Compound & Space group & Case & Theory & Remark & Result \\
\hline
diamond cubic Si & - & point defect Tc_Si, minimum-energy configuration at every charge state & DD-r2SCAN & - & one third of the trace of the isotropic elastic dipole tensor, Tr(P)/3, in the +1 charge state with the Fermi energy at the valence-band edge (positive if the defect expands the lattice) 1.9 eV \\
B2 NiAl & - & point defect Nb_Al & PBEsol & not checked against measurements & triply degenerate eigenvalue of the elastic dipole tensor (> 0 for dilatation of the crystal) 7.1 eV \\
diamond-cubic Ge & - & point defect Kᵢ, at the global minimum of its migration energy profile & r2SCAN & this method missed its lab check & one third of the trace of the isotropic elastic dipole tensor, Tr(P)/3, in the +1 charge state with the Fermi energy at the valence-band edge (positive if the defect expands the lattice) 14.6 eV \\
Nb & Im-3m & Ag on Nb's site & PBEsol & this method missed its lab check & triply degenerate eigenvalue of the elastic dipole tensor (> 0 for dilatation of the crystal) -1.2 eV \\
body-centered cubic Mo & - & point defect Mg_Mo & RPBE & the same calculation in PBEsol missed its lab check & triply degenerate eigenvalue of the elastic dipole tensor (> 0 for dilatation of the crystal) 1.7 eV \\
B2 RuAl & #221 & point defect Cu_Al & r2SCAN & not checked against measurements & triply degenerate eigenvalue of the elastic dipole tensor (> 0 for dilatation of the crystal) -1.9 eV \\
W & Im-3m & Ag on W's site & RPBE & the same calculation in PBEsol missed its lab check & triply degenerate eigenvalue of the elastic dipole tensor (> 0 for dilatation of the crystal) 2.5 eV \\
Cu & Fm-3m & Cr on Cu's site & r2SCAN & the same calculation in PBEsol missed its lab check & triply degenerate eigenvalue of the elastic dipole tensor (> 0 for dilatation of the crystal) 4.0 eV \\